Computed values

Q: What does LDA (VWN) give for MoGa (Pm-3m)?
A: The mean density of states in a window of roughly ±0.2 eV centred on EF is 0.920 states/eV per atom and the average electron speed at the Fermi level is 5.396 10⁵ m/s.

Q: What does HSE06 give for tetragonal CaCrRh2 (P4/mmm, No. 123)?
A: The mean density of states in a window of roughly ±0.2 eV centred on EF is 0.454 states/eV per atom, the spin polarization around the Fermi energy is 32.68 % and the largest local magnetic moment (spin contribution) is 3.051 μB.

Task: estimate the optB86b-vdW result for tetragonal SrCu4P3 (P4/mmm, No. 123).
Answer: mean density of states in a window of roughly ±0.2 eV centred on EF 0.289 states/eV per atom

Task: estimate the TPSS result for MgGeN2 (Cm).
Answer: electron effective mass 0.21 m_0